Calculated properties

Task: estimate the bond-order (force field) result for CdZnTe2 (R3m) (-4.5% biaxial strain in the (0001) plane).
Answer: total energy per atom referenced to zero strain 28.73 meV/atom and average in-plane stress (tensile positive) -3.696 GPa

Task: estimate the r²SCAN result for VRuO4 (Cmmm) (+1.2% uniaxial strain along [001]) (remark: doubtful: it includes the strain energy of another functional's geometry).
Answer: total energy per atom referenced to zero strain 1.629 meV/atom

Task: estimate the MACE-MPA-0 (machine-learned potential) result for HfTiSiGe (Pmma) (remark: doubtful).
Answer: arithmetic mean of the Voigt and Reuss shear moduli 39.53 GPa, polycrystalline Young's modulus (Hill) 107.5 GPa, polycrystalline Poisson's ratio ν (Hill average) 0.359, speed of sound (longitudinal, polycrystalline) 4.731 km s⁻¹, speed of sound (shear waves, polycrystal) 2.216 km s⁻¹ and Debye temperature from elastic constants 289.6 K

In the lab, unstrained MnSe (NaCl type, Fm-3m) shows a band gap of 2.5 eV.
Task: estimate the PBE result for MnSe (P63/mmc) (+1% biaxial strain in the (10-10) plane).
Answer: calculated band gap 0.0 eV

Task: estimate the HSE06 result for a two-dimensional crystal of GeSe (germanium(II) selenide).
Answer: electron affinity χ 3.2 eV

Q: What does PBEsol give for CsPbI2Br (P4/mmm) (under an applied pressure of 1 GPa)?
A: The unit cell dimension a is 6.176 Å, the c is 5.749 Å, the volumetric mass density is 5.102 g/cc, the ⟨d_NN⟩ is 3.229 Å, the minimum first-shell distance around Pb is 2.875 Å and the maximum first-shell bond length around lead is 3.088 Å.

Task: estimate the PBEsol result for InAlO3 (R32) (at the lattice parameters of GaAlO3).
Answer: calculated E_g^dir 3.972 eV

Q: What does PBE give for ordered Ge1.5Si1.5N4 (R3) (at the lattice parameters of Hf3Si3N8) (remark: without LO-TO splitting)?
A: The top zone-centre optical mode is 810 cm^-1.